Calculated properties

Within PBE, a sheet of WSe2 (two layers, parallel, Se over W) (remark: doubtful) is found to have an ionization energy of 5.00 eV.
A two-dimensional (2D) nanosheet of WSTe (parallel-stacked bilayer, S on top of W) was studied in PBE (remark: doubtful), where its ionization energy equals 3.12 eV.
Within PBEsol+D3(BJ), a two-dimensional (2D) nanosheet of ordered In₀.₅Ga₀.₅Te (180°-twisted bilayer, Te-on-Te stacking) (remark: doubtful) is found to have an ionization energy of 4.95 eV.
Within PBE, a two-dimensional (2D) nanosheet of germanium carbide (bilayer, parallel stacking, C above a hollow site) (remark: doubtful) is found to have an ionization energy of 4.93 eV.
A two-dimensional (2D) nanosheet of SnSb₂Te₄ was studied in HSE06@PBE, where its ionization energy equals 4.91 eV.
Within LDA+SOC, a sheet of ZrS2 (two layers, turned 180°, S over Zr) (remark: doubtful) is found to have an ionization energy of 6.50 eV.
A two-dimensional (2D) nanosheet of Bi₂SeTe₂ (180°-twisted bilayer, Te-on-Se stacking) was studied in MS2 (remark: doubtful), where its ionization energy equals 5.89 eV.
A two-dimensional (2D) nanosheet of MoSSe (2L, θ = 180°, S-over-hollow registry) was studied in PBE+D3(BJ) (remark: doubtful), where its ionization energy equals 4.48 eV.